Simulation summary

Q: What does r2SCAN on r2SCAN+rVV10 geometries give for a slab model of the tetragonal HfO2 (001) surface (P42/nmc, free-standing, 6 cation layers) (indexed in a 3.6 × 3.6 × 5.2 Å basis, double-sided HCl adsorption, 1 per side per 25 Å² cell) (remark: not checked against measurements; the film left that phase as it relaxed, and what it became depends on the search)?
A: The surface excess energy per unit area relative to the parent crystal and gaseous HCl at 0 K, averaged over both sides is 0.205 J/m², the excess energy over the bulk monoclinic (P21/c) polymorph and free HCl molecules at 0 K is 201.8 meV per cation and the energy of adsorption on the initially bare film, per HCl (negative when energetically favoured) is -2.031 eV.

Q: What does one-shot HSE06 on r2SCAN+rVV10 orbitals and geometries give for a freestanding (001)-oriented ZrO2 thin film 6 cation layers thick, cut from the ferroelectric orthorhombic Pca2_1 phase (polar axis along c, bare slab, optimized in-plane lattice constants, areas and face labels from the as-cut cell and its polarization) (remark: not checked against measurements; the film left that phase as it relaxed, and what it became depends on the search)?
A: The surface excess energy per unit area relative to the parent crystal, averaged over both sides is 0.761 J/m² and the E − E(bulk monoclinic P21/c) is 273.6 meV per cation.

Task: estimate the one-shot HSE06 on r2SCAN+rVV10 orbitals and geometries result for a free-standing (011) film of 8 cation layers cut from polar orthorhombic (Pca21) Hf0.5Zr0.5O2 (polar axis c, Hf and Zr in alternate planes, with 3 NH3 taken up on each face per 37 Å² cell) (remark: not checked against measurements; includes the effect of the field from its faces' net charge).
Answer: surface excess energy per unit area relative to the parent crystal and gaseous NH3 at 0 K, averaged over both sides 0.561 J/m² and excess energy over the bulk monoclinic (P21/c) polymorph and free NH3 molecules at 0 K 230.2 meV per cation

Task: estimate the r2SCAN+rVV10 result for a free-standing (101) film of 2 cation layers cut from rutile (P42/mnm) GeO2 (bare) (remark: not checked against measurements; the film left that phase as it relaxed, and what it became depends on the search).
Answer: surface excess energy per unit area relative to the parent crystal, averaged over both sides 1.447 J/m², relative energy with respect to the bulk rutile phase (P42/mnm) 1045.7 meV per cation and absolute vacuum-level difference between the two surfaces 0.00 eV